## tetragonal F4PdSr [I4/mcm]
r2SCAN+rVV10 results
B0: 77 GPa

## trigonal Bi2La2Pb2Pt3 [P3m1]
r2SCAN+rVV10 results
B0: 84 GPa

## hexagonal B2Ir2ScW [P-62m]
DFT (r2SCAN) results
B0: 284 GPa

## tetragonal Pd2ScSi2 [I4/mmm]
DFT (r2SCAN) results
B0: 148 GPa

## rhombohedral CeN2Sr [R-3m]
DFT-PBE results
B0: 115 GPa

## orthorhombic AgCuS [Pnma]
DFT (r2SCAN) results
B0: 48 GPa

## tetragonal In2NiSn [P4/nmm], spin-unpolarized
DFT (r2SCAN) results
B0: 70 GPa

## tetragonal FHg [I4/mmm]
DFT (r2SCAN) results
B0: 46 GPa